DFT results

Ce2Br5 (cerium bromide) (P21/m) by PBEsol → net spin moment 0.43 Bohr magnetons per atom